Calculated properties

Q: What does HSE06 give for Zn on Si's site next to interstitial Na in diamond cubic Si (Fd-3m)?
A: The magnetic moment (q = 0) is 1 Bohr magnetons and the magnetic moment (q = -1) is 0 Bohr magnetons.

Q: What does DD-RSH-CAM give for a germanium atom occupying a phosphorus lattice site in CoSb2-type RhP2 (atomic position 4e: 0.34, 0.62, 0.13)?
A: The (0/-1) defect level above the top of the valence band is 0.00 eV and the (0/-1) defect level below the bottom of the conduction band is 0.56 eV.

Q: What does r²SCAN with HSE06 band edges give for Ga vacancy in InGa7O12 (P-1) (site 2i at 0.16 0.67 0.05, in the growth that favours it most)?
A: The E_f(q = +3, EF = E_VBM) is 1.99 eV, the E_f(q = +2, EF = E_VBM) is 2.87 eV, the E_f(q = +1, EF = E_VBM) is 4.16 eV, the E_f(q = 0, EF = E_VBM) is 5.66 eV, the E_f(q = -1, EF = E_VBM) is 7.93 eV and the E_f(q = -2, EF = E_VBM) is 9.44 eV.

Task: estimate the r2SCAN result for the (103) surface of MoB (I41/amd) (ending in Mo over Mo and B).
Answer: mean of the two principal surface stresses (tension positive) 3.3 N/m

Q: What does r²SCAN+rVV10 with HSE06 band edges give for a gallium atom occupying a tin lattice site in SnS2 (R-3m) (6c site (0, 0, 0.44))?
A: The emission FWHM at room temperature for electron capture in charge state 0 is 0.40 eV.

Task: estimate the r2SCAN result for a (0 1 0) slab of olivine-type GaYCaO4 (Pnma) (a half layer of Ca termination above O, from the bulk band edges).
Answer: IP 5.85 eV

Task: estimate the r²SCAN with HSE06 band edges result for Si on Ga's site in CdGaON (Pca21) (in equilibrium with the phases into which the crystal would decompose).
Answer: E_f(q = +1, EF = E_VBM) -1.30 eV and E_f(q = 0, EF = E_VBM) 0.34 eV

Q: What does r2SCAN give for a (10-12) slab of CuBaP (P6_3/mmc) (CuP termination above 2 Ba)?
A: The mean of the two principal surface stresses (tension positive) is 0.3 N/m.

Q: What does r²SCAN+rVV10 with HSE06 band edges give for Al on Be's site in MgBeSn2As4 (I-4)?
A: The (+1/0) defect level above the top of the valence band is 1.26 eV and the (+1/0) defect level below the bottom of the conduction band is 0.01 eV.

Task: estimate the HSE06 result for the tantalum–nitrogen complex (Ta(Hf)–N(i)) in baddeleyite-type HfO2 (remark: Ta_Hf–N_i(-2) can rearrange into a lower defect; Ta_Hf–N_i can rearrange into a lower defect).
Answer: (0/-2) defect level above the top of the valence band 3.48 eV, (0/-2) defect level below the bottom of the conduction band 2.20 eV, (-2/-3) defect level above the top of the valence band 5.30 eV and (-2/-3) defect level below the bottom of the conduction band 0.39 eV

Task: estimate the r²SCAN with HSE06 band edges result for silicon on the sulfur site in HP2-SiS2 (crystallographic site 4e at (0.41, 0.14, 0.58), synthesis conditions most favoring the defect).
Answer: formation energy with the Fermi level at midgap 2.32 eV

Task: estimate the r2SCAN result for a (1 0 -1) slab of CrMg5S6 (C2/m) (S termination above Mg5CrS4, from the bulk band edges).
Answer: electron affinity (EA) 2.96 eV